DFT results

Q: What does r²SCAN+rVV10 give for the etch step (*O)3SiCl + HF(g) → (*O)2SiClF + *OH (HF breaking the Si-O back bond) on a-SiO2 (4.1 OH/nm²) (at the silicon atom originally bound to oxygen at 1.61, 1.63 and 1.64 Å and to chlorine at 2.01 Å, with the 1.64 Å bond being cleaved, 1.45 nm² slab model) (remark: one patch of a glass that a learned potential made; one site of one small amorphous model; the surface is metastable, as it has a lower form)?
A: The Si-F distance at the transition state (a bond that the reaction forms) is 2.00 Å, the O-H distance at the transition state (a bond that the reaction forms) is 1.16 Å, the fluorine–hydrogen separation in the transition state for the bond that breaks is 1.19 Å, the silicon–oxygen separation in the transition state for the bond that breaks is 1.78 Å and the lower bound on the wavenumber of the unstable (imaginary) mode at the TS is 591 cm⁻¹.

Q: What does r²SCAN+rVV10 give for the etch step (*Ge)(*Si)(*SiF)SiF + HF(g) → (*Ge)(*Si)SiF2 + *SiHF (HF breaking the Si-Si dimer bond; Ge in place of one of the site's Si neighbours) on dimer-reconstructed Si(100)-(2×1) surface with each dimer atom capped by one F (lateral cell area of 1.18 nm²)?
A: The Si-F separation at the saddle point (bond formed in the reaction) is 1.95 Å, the Si-H separation at the saddle point (bond formed in the reaction) is 2.10 Å, the fluorine-hydrogen distance in the transition-state geometry, for the bond that breaks is 1.01 Å, the Si-Si interatomic distance at the saddle point, a bond the reaction breaks is 2.96 Å and the ω_imag at the TS, lower bound on its absolute value is 394 cm⁻¹.

Task: estimate the r²SCAN+rVV10 result for the etch step (*NH)2(*O)Si(OH) + HF(g) → (*NH)(*O)SiF(OH) + *NH2 (HF breaking the Si-N back bond) on amorphous Si2N2O with 1.7 NH2, 3.4 OH and 3.4 NH per nm² (at the Si that starts bonded to O at 1.62, O at 1.66, N at 1.70 and N at 1.73 Å, whose 1.73 Å bond breaks, 1.18 nm² cell) (remark: one patch of a glass that a learned potential made; one site of one small amorphous model; the surface is metastable, as it has a lower form).
Answer: Si-F distance at the transition state (a bond that the reaction forms) 2.25 Å, N-H distance at the transition state (a bond that the reaction forms) 1.06 Å, fluorine–hydrogen separation in the transition state for the bond that breaks 1.57 Å, silicon–nitrogen separation in the transition state for the bond that breaks 1.85 Å and lower bound on the wavenumber of the unstable (imaginary) mode at the TS 209 cm⁻¹

Task: estimate the r²SCAN+rVV10 result for the etch step (*N)2(*NH)Si(OCH3) + HF(g) + H2O(g) → (*N)2(*NH)SiF + CH3OH(g) + H2O(g) (HF replacing OCH3, with H2O as the proton's relay) on β-Si3N4(0001) with 6.0 × 10¹⁴ NH2/cm² and 6.0 × 10¹⁴ NH/cm² (periodic slab with a lateral area of 1.50 nm²).
Answer: Si-F distance at the transition state (a bond that the reaction forms) 1.73 Å, O-H distance at the transition state (a bond that the reaction forms, shorter of two) 0.97 Å, O-H distance at the transition state (a bond that the reaction forms, longer of two) 1.02 Å, fluorine–hydrogen separation in the transition state for the bond that breaks 2.35 Å, oxygen–hydrogen separation in the transition state for the bond that breaks 1.58 Å and silicon–oxygen separation in the transition state for the bond that breaks 2.23 Å

Q: What does r²SCAN+rVV10 give for the etch step (*Ge)2(*GeH)Si(OH) + HF(g) + HF(g) → (*Ge)2(*GeH)SiF + HF(g) + H2O(g) (HF replacing OH, with a second HF as the proton's relay) on Si0.5Ge0.5(100), with OH on each dimer's Si and H on its Ge, on alternate sides of the row (at the Si that starts bonded to O at 1.66, Ge at 2.39, Ge at 2.39 and Ge at 2.46 Å, whose 1.66 Å bond breaks, 1.22 nm² cell) (remark: one random arrangement of the alloy)?
A: The Si-F distance at the transition state (a bond that the reaction forms) is 2.13 Å, the F-H distance at the transition state (a bond that the reaction forms) is 1.08 Å, the O-H distance at the transition state (a bond that the reaction forms) is 1.06 Å, the F-H distance at the transition state (a bond that the reaction breaks, shorter of two) is 1.22 Å, the F-H distance at the transition state (a bond that the reaction breaks, longer of two) is 1.35 Å and the silicon–oxygen separation in the transition state for the bond that breaks is 1.82 Å.